{"compound": "nickel palladium oxide NiPd3O6", "space_group": "No. 65", "method": "r2SCAN+U", "conduction-band effective mass [m₀]": 0.71}
{"compound": "hafnium zirconium tantalum nitride Hf3Zr3TaN8", "space_group": "No. 166", "method": "r²SCAN", "g(E_F) [per eV per atom]": 0.24}